Task: estimate the vdW-DF-cx result for Pb2NbO2(SeO3)2Cl (P21).
Answer: theoretical smallest direct band-gap energy Eg,dir 2.52 eV

Q: What does an optimally tuned hybrid with spin-orbit coupling give for Pb3(B3O7)(NO3) (Pnma) (on the r2SCAN structure)?
A: The theoretical smallest direct band-gap energy Eg,dir is 5.43 eV.

Q: What does GGA-PBE give for OsAl2 (I4/mmm)?
A: The theoretical smallest direct band-gap energy Eg,dir is 1.21 eV.

Task: estimate the revPBE result for perovskite holmium cobaltite (remark: 4f levels left out).
Answer: theoretical smallest direct band-gap energy Eg,dir 0.40 eV